Computed values

We ran HSE06-D3(BJ)//r2SCAN+rVV10 on the etch step ClF3(g) → ClF (near the surface, with no covalent bond to it) + F (on 1 Hf) + F (on 1 O) (ClF3 breaking its Cl-F bond) on bare a-HfO<sub>2</sub> slab (1.19 nm^2 surface supercell) (remark: not checked against measurements; one patch of a glass that a learned potential made) and found that its reaction energy of the same dissociation from separated reactants to the lowest-energy product found (bonding may differ from the equation) is -2.91 eV.
We ran rev-vdW-DF2//r2SCAN+rVV10 on the etch step *PH + HF(g) → F (on 1 Ga) + *PH-H (HF splitting its H-F bond; once the site has reacted with 1 HF) on clean GaP(110) (1.25 nm^2 surface supercell) (remark: not checked against measurements; other bonds change too) and found that its reaction energy of the same dissociation from separated reactants to the lowest-energy product found (bonding may differ from the equation) is -0.60 eV.
We ran RPBE//r2SCAN+rVV10 on the etch step HF(g) → F (on 1 Si) + H (on 1 N), with the surface's N-Si parted (HF splitting its H-F bond, starting over Si and N) on β-Si<sub>3</sub>N<sub>4</sub>(10-10) surface without terminating groups (supercell cross-section 1.32 nm²) (remark: not checked against measurements; other bonds change too) and found that its energy of the same dissociation from the separated reactants to its lowest product found, which may be bonded otherwise than in the equation is -4.16 eV.
When the etch step *ZnCl + HCl(g) → *ZnCl-Cl + H (on 1 S) (HCl splitting its H-Cl bond; once the site has reacted with 1 HCl) on zinc-blende-structure ZnS(110), clean (1.22 nm^2 surface supercell) is calculated with r2SCAN+rVV10 (remark: not checked against measurements; other bonds change too), the reaction energy of the same dissociation from separated reactants to the lowest-energy product found (bonding may differ from the equation) is -0.50 eV.